First-principles data

Q: What does r²SCAN+rVV10 with HSE06 band edges give for Fm-3m Rb2O(111) on P63/mmc WSe2(0001)?
A: The valence band lineup (Rb₂O measured from WSe₂) is 0.359 eV and the conduction band lineup (Rb₂O measured from WSe₂) is 1.69 eV.

Q: What does r²SCAN+rVV10 with HSE06 band edges give for P4mm PbTiO3(100) on I4/mmm Bi2O2Se(101)?
A: The valence band lineup (PbTiO₃ measured from Bi₂O₂Se) is -0.340 eV and the conduction band lineup (PbTiO₃ measured from Bi₂O₂Se) is 1.57 eV.

Q: What does r²SCAN+rVV10 with HSE06 band edges give for F-43m GaN(100) on Pa-3 MgSe2(100)?
A: The valence band lineup (GaN measured from MgSe₂) is -1.70 eV and the conduction band lineup (GaN measured from MgSe₂) is -1.36 eV.

Task: estimate the r²SCAN+rVV10 with HSE06 band edges result for BaZrO₃(100) (Pm-3m)/AlSb(110) (F-43m).
Answer: valence band lineup (BaZrO₃ measured from AlSb) -3.50 eV and conduction band lineup (BaZrO₃ measured from AlSb) -0.370 eV

Task: estimate the r²SCAN+rVV10 with HSE06 band edges result for YPtSb(100) (F-43m)/TaON(11-1) (P2₁/c).
Answer: valence band lineup (YPtSb measured from TaON) 3.10 eV and conduction band lineup (YPtSb measured from TaON) 0.665 eV

Q: What does r²SCAN+rVV10 with HSE06 band edges give for Fm-3m CaO(100) on Pbam Pb3O4(100)?
A: The valence band lineup (CaO measured from Pb₃O₄) is 0.677 eV and the conduction band lineup (CaO measured from Pb₃O₄) is 4.25 eV.

Task: estimate the r²SCAN+rVV10 with HSE06 band edges result for Ca₃AsN(100) (Pnma)/SnO₂(100) (P4₂/mnm), coincidence cell 3.
Answer: valence band lineup (Ca₃AsN measured from SnO₂) 3.62 eV and conduction band lineup (Ca₃AsN measured from SnO₂) 2.40 eV

Q: What does r²SCAN+rVV10 with HSE06 band edges give for MgB₉N(0001) (R-3m)/RbF(100) (Fm-3m)?
A: The valence band lineup (MgB₉N measured from RbF) is 4.98 eV and the conduction band lineup (MgB₉N measured from RbF) is -0.406 eV.

Q: What does r²SCAN+rVV10 with HSE06 band edges give for Ga₇Te₁₀(01-12) (R32)/ZnTe(110) (F-43m)?
A: The valence band lineup (Ga₇Te₁₀ measured from ZnTe) is 0.242 eV and the conduction band lineup (Ga₇Te₁₀ measured from ZnTe) is -0.305 eV.

Q: What does r²SCAN+rVV10 with HSE06 band edges give for ZnGa₂Te₄(100) (I-4)/ZnTe(100) (F-43m)?
A: The valence band lineup (ZnGa₂Te₄ measured from ZnTe) is 0.0110 eV and the conduction band lineup (ZnGa₂Te₄ measured from ZnTe) is -0.484 eV.

Q: What does r²SCAN+rVV10 with HSE06 band edges give for Pm-3m KMgH3(110) on Fd-3m La2Zr2O7(110)?
A: The valence band lineup (KMgH₃ measured from La₂Zr₂O₇) is 1.52 eV and the conduction band lineup (KMgH₃ measured from La₂Zr₂O₇) is -0.409 eV.

Q: What does r²SCAN+rVV10 with HSE06 band edges give for Ca₄As₂O(001) (I4/mmm)/Si(110) (Fd-3m), coincidence cell 3?
A: The valence band lineup (Ca₄As₂O measured from Si) is -1.22 eV and the conduction band lineup (Ca₄As₂O measured from Si) is -0.475 eV.